Computed values

With r²SCANh, we obtain for Bi2Ti2O7 (P31) an ε(0) of 98.8. Measurements on Bi2Ti2O7 (Fd-3m) find a static permittivity of 104.
With PBE0, we obtain for rutile HfO2 an ε(0) of 24.1. As measured, HfO2 (phase not stated) has a static permittivity of 25 (gate dielectric).
With r²SCAN, we obtain for C3LiN15Na8 (R3m) an ε(0) of 6.0.
Calculations on BNaO2 (R-3c) with r²SCAN yield an ε(0) of 6.8.